First-principles data

α-cristobalite SiO2(101) with 4.9 single silanols per nm², band of the O-H stretch of hydrogen-bonded OH bonded to Hf and Si (one mode per cell) at the reacting site after the step O-H* + HfI4 → O-HfI3* + HI, 1.6 nm² cell by PBEsol (remark: the product may have lower forms) => mean bond distance of the stretching bonds 1.002 Å